Simulation summary

SevenNet-0 (machine-learned potential) run on orthorhombic CsCNS(100) (Pnma), film 7.9 angstroms in thickness finished: surface energy = 0.1 J/m²
PET-OMat-S (machine-learned potential) run on TiPtSi2 (Pmc21), (010) surface, 6.6 Å film finished: surface energy = 1.5 J/m²
r2SCAN+SOC run on orthorhombic intermetallic Hf₂ZrMoPb₂(001) (Immm), film 15.1 angstroms in thickness (remark: doubtful: it includes the strain energy of another functional's geometry) finished: surface energy = 0.6 J/m²
PW91 run on monoclinic TiSc₂SiO₇(010) (Cm), film 13.0 angstroms in thickness (remark: doubtful: it includes the strain energy of another functional's geometry) finished: surface energy = 1.3 J/m²